Simulation summary

[r2SCAN] K4CdN2 (R-3m): CBM effective mass = 0.34 mₑ
[AK13] Ga3B2P5 (R3m, no. 160): CBM effective mass = 0.31 mₑ
[r2SCAN] LaInTe2 (R3m): CBM effective mass = 0.67 mₑ
[MGGAC] Cs2AgCl (P4/mmm, no. 123) (remark: doubtful): CBM effective mass = 0.74 mₑ
[PBEsol] NaAlSbH (R3m, no. 160): CBM effective mass = 0.32 mₑ
[r2SCAN] Na2YBiTeSe3 (Pm, no. 6) (remark: doubtful): CBM effective mass = 0.25 mₑ
[r2SCAN] BaPb2V6O18 (C2) (remark: doubtful): CBM effective mass = 3.32 mₑ
[PBEsol] LaGe2NbO8 (I-4m2, no. 119) (remark: doubtful): CBM effective mass = 2.45 mₑ
[PBEsol] KInMo2O8 (P-3m1, no. 164) (remark: doubtful): CBM effective mass = 2.75 mₑ
[PBEsol] Cs5CuO2Te (P4/mmm): CBM effective mass = 0.48 mₑ
[mBJ] NaCu3Se2 (P-3m1): CBM effective mass = 0.42 mₑ
[GAM] Ga6NP4As (R3, no. 146): CBM effective mass = 0.09 mₑ